| Formula | Symmetry | Case | Functional | Remark | Enthalpy relative to the P-4m2 structure [meV/atom] |
|---|---|---|---|---|---|
| AlTaO4 | C2/c | at 3 GPa | GGA-PBE | doubtful: it includes the strain energy of another functional's geometry | -141.7 |
| scheelite-type SiZrO4 | - | pressurized to 3 GPa | GGA-PBEsol | - | -485.6 |
| silver scandium telluride (AgScTe2) | I-42d | pressurized to 1 GPa | PET-OMat-S (machine-learned potential) | - | -1.91 |